Calculated properties

| formula | symmetry | case | theory | remark | result |
|---|---|---|---|---|---|
| PdSr2Ba3 | Immm | - | DFT (PBEsol) | - | volume 49 Å³ per atom |
| Nb3TaSr4O14 | Amm2 | - | r2SCAN meta-GGA | - | volume 14 Å³ per atom |
| SnAu2BaSb | I-4m2 | - | PET-OMAD-S (machine-learned potential) | - | volume 26 Å³ per atom |
| TiGa | I41/amd | (001) surface, 14.4 Å film | HSE06 hybrid DFT | - | computed band gap 0.0 eV |
| Y4Mg5Ca | P4/mmm | neutral missing Y atom (8-fold site), 40-atom cell | DFT (PBEsol) | - | density of states within about 0.4 eV of the Fermi level 1.023 states/eV per atom |
| CaC2-type YC2(001) surface | - | 12.3 Å film | r2SCAN+rVV10 | - | surface energy 1.3 J/m² |
| gamma′-AlPt3 | - | Bi substitutional on Al, 1 in 8 | vdW-DF3-opt2 | - | density of states within about 0.4 eV of the Fermi level 0.558 states/eV per atom |
| Co3FeZr4 | I4/mmm | - | DFT (PBEsol) | doubtful: it relaxed to a cell whose proportions differ from the given one's by over 8% | volume 15 Å³ per atom |
| Sn2RhCo3Sc2 | Fmmm | - | MACE-MPA-0 (machine-learned potential) | - | transverse speed of sound in a polycrystal 2.522 km/s; elastic Debye temperature 337.4 K |
| TiSc3N4 | Cmmm | neutral N self-interstitial, 32-atom cell | r2SCAN+rVV10 | - | density of states within about 0.4 eV of the Fermi level 0.184 states/eV per atom |
| CuCo3Nb2 | R-3m | - | PBEsol+DMFT | - | largest lasting moment of a d shell in the paramagnet 0.301 μB; largest instantaneous moment of a d shell 1.766 μB |
| CoMg | Fd-3m | neutral missing Mg atom, 24-atom cell | DFT (PBEsol) | doubtful | net spin moment of the cell 13.83 μB |
| BeMgSi2As4 | I-4 | - | SCAN | - | formation energy -0.3 eV per atom |
| Pt3V | - | (001) film, about 9 Å thick ({0001} on the underlying hexagonal axes), with Ni for the outermost Pt | r2SCAN meta-GGA | doubtful | density of states within about 0.2 eV of the Fermi level 0.889 states/eV per atom; spin polarisation near the Fermi level 69.99 %; largest spin moment on one atom 2.006 μB |
| Ta2Se | P4/nmm | - | rVV10 | - | formation energy -0.4 eV per atom |
| Ni4Pt2Co(11-20) surface | R3m | 5.2 Å film | r2SCAN meta-GGA | - | net magnetic moment 0.9 μB per atom |
| Cu2K2Cs8O4TeS | I4/mmm | - | MACE-MPA-0+D3(BJ) (machine-learned potential) | - | bulk modulus 23 GPa |
| ordered Si0.5Sn0.5(100) surface | Pmna | 4.2 Å film, hydrogen-capped | HSE06 hybrid DFT | - | ionization potential 5.3 eV |
| Zn5Ir6Ge | Cmmm | - | DFT-LDA | - | density of states within about 0.4 eV of the Fermi level 0.509 states/eV per atom |
| Sn2FeNb6 | P31m | - | HSE06 hybrid DFT | - | density of states within about 0.4 eV of the Fermi level 0.533 states/eV per atom |
| Bi2SSe2(100) surface | Pnma | 11.5 Å film | HSE06 hybrid DFT | - | computed smallest direct gap 1.749 eV |
| AlCoRh2 | Fm-3m | - | HSE06 hybrid DFT | - | density of states within about 0.2 eV of the Fermi level 0.288 states/eV per atom; spin polarisation near the Fermi level 9.14 %; largest spin moment on one atom 2.359 μB |
| Mn8Be6Si6O24SeS | P23 | - | HSE06 hybrid DFT | not the ground state | shear modulus (Hill average) 48.78 GPa; Young's modulus (Hill average) 129.3 GPa; largest spin moment on one atom 4.344 μB; energy of mixing from Be3Mn4Si3O12S and Be3Mn4Si3O12Se in the P-43n structure 0.694 meV/atom; Poisson's ratio (Hill average) 0.325; longitudinal speed of sound in a polycrystal 7.512 km/s |
| Au3V2 | P4/nmm | Cu substitutional on Au (site 2 of 3), 1 in 24 | DFT (PBEsol) | not the ground state | density of states within about 0.4 eV of the Fermi level 0.985 states/eV per atom; spin polarisation near the Fermi level 31.84 %; net spin moment of the cell 15.17 μB; largest spin moment on one atom 1.559 μB |